Simulation summary

Calculations on a 5-atom Au cluster on θ-TaN(0001) with a full layer of NH in the sites of the next N (lowest total energy among the structures sampled, no cluster-surface reaction) with RPBE (remark: the same calculation in r2SCAN+rVV10 missed its lab check; a larger cell may hold a lower, longer shape; the program warned about an electronic state; an idealized termination) yield a per-atom dissociation energy of the supported cluster into isolated adatoms of 0.82 eV, a dissociation energy for loss of one atom as an isolated adatom of 1.09 eV, an excess energy per atom relative to the bulk metal of 0.87 eV, a per-atom atomisation energy of the adsorbed cluster into gas-phase atoms, leaving the clean slab of 1.58 eV and a ΔE of fission into supported clusters of size 3 and 2 of 0.99 eV.
Calculations on Ag_6 cluster supported on a MoS2 monolayer (lowest total energy among the structures sampled, no cluster-surface reaction) with HSE06+D3(BJ)//r²SCAN+rVV10 (remark: the same calculation in r2SCAN+rVV10 missed its lab check) yield a per-atom dissociation energy of the supported cluster into isolated adatoms of 1.02 eV, a per-atom atomisation energy of the adsorbed cluster into gas-phase atoms, leaving the clean slab of 1.87 eV and a ΔE of fission into supported clusters of size 4 and 2 of 2.01 eV.